Simulation summary

Compound  Space group  Case  Functional  Remark  Result
Cu4In3AlO8  P2/m  -1% uniaxial strain along [001]  DFT (PBEsol)  -  strain energy Es 0.950 meV atom⁻¹; σ_uniaxial (tensile > 0) -2.321 GPa
Ge2SnN4  P21/m  -  PET-MAD-S 1.6 (machine-learned potential)  -  formation enthalpy 0.0 eV per atom
HfSnSe4  P-3m1  -  r2SCAN+rVV10  -  calculated Eg^dir 1.260 eV
NbMo2TaS8  P-6m2  at 4 GPa  r2SCAN+D3(BJ)  -  volume change -6.219 %
Mn2Fe3Co7  Fmmm  -  PET-OMat-S (machine-learned potential)  -  formation enthalpy 0.0 eV per atom
Na2TaNbO6  P4/mmm  -  MACE-MPA-0 (machine-learned potential)  -  mean atomic volume 13 Å³ per atom
Al4P3Sb  Cm  on the lattice of Ga4P3Sb  PBE0+D3(BJ)-ATM  -  calculated band gap 1.9 eV
CrTiCN  R3m  -  DFT (PBEsol)  -  density ρ 5.796 g cm⁻³; mean nearest-neighbour distance 2.052 angstrom; cell length a 2.971 angstrom; c-axis lattice parameter 14.16 angstrom; average distance from the Cr site to its 6 nearest neighbors 2.060 angstrom
PtAg3  Pm-3m  -  DFT (PBE)  -  formation enthalpy 0.0 eV per atom
Sn5Te4  I4/mmm  -  DFT (r2SCAN)  -  mean atomic volume 35 Å³ per atom
PbV3O8  Cmmm  -  hybrid DFT (HSE06)  -  largest local magnetic moment (spin contribution) 0.818 Bohr magnetons
SrMgS2  R-3m  -  MACE-MPA-0 (machine-learned potential)  -  modulus of rigidity (Hill average) 32.70 GPa; Young's modulus (Voigt–Reuss–Hill average) 82.46 GPa; single-crystal elastic constant C11 96.89 GPa; single-crystal elastic constant C12 41.06 GPa; single-crystal elastic constant C13 33.11 GPa; single-crystal elastic constant C33 109.0 GPa
Ga3Sb2As  P3m1  -  DFT (r2SCAN)  doubtful  DOS within ~0.2 eV of EF 0.018 states/eV per atom
In3GaPAs3  Pmm2  -1.5% uniaxial strain along [100]  DFT (PBEsol)  -  maximum distance from Ga to its first-shell neighbors 2.490 angstrom; average lateral strain 0.405 %
RuNiAl2  Cmmm  -  DFT (LDA)  -  DOS within ~0.2 eV of EF 0.244 states/eV per atom
half-Heusler MgAuSn  F-43m  -  DFT (PBEsol)  -  formation enthalpy -0.5 eV per atom